Calculations on Ti(CH2)Cl3 adsorbed on an aluminum-terminated γ-TiAl(110) slab with rev-vdW-DF2 yield a shortest bond from adsorbate Ti to surface Ti of 2.70 Å, a shortest bond from adsorbate Ti to surface Al of 2.77 Å, a shortest bond from adsorbate C to surface Al of 1.99 Å, a shortest bond from adsorbate C to surface Ti of 2.63 Å, a shortest bond from adsorbate Cl to surface Al of 2.30 Å and a Ti-C bond length within the adsorbate of 2.38 Å.
With rev-vdW-DF2, we obtain for TiCl3 adsorbed on Al-terminated Al3Ti(110) a shortest bond from adsorbate Ti to surface Ti of 2.67 Å, a shortest bond from adsorbate Ti to surface Al of 2.89 Å, a shortest bond from adsorbate Cl to surface Al of 2.37 Å and a longest Ti-Cl bond length within the adsorbate of 2.44 Å.
Calculations on TiCl4/TiN(111) (Ti-terminated, clean) (non-dissociative adsorption, θ = 1.08 nm⁻²) with r2SCAN+rVV10 (remark: partly dissociated, with a bond stretched by over 18%; may include a change of the slab's magnetic state; the slab's magnetism is unchecked; the slab's magnetism is probably much exaggerated; at best metastable, as a reacted form is lower in r2SCAN+rVV10) yield a shortest bond from adsorbate Ti to surface Ti of 2.51 Å, a shortest bond from adsorbate Cl to surface Ti of 2.52 Å and a largest change in Ti-Cl bond length on adsorption of 0.573 Å.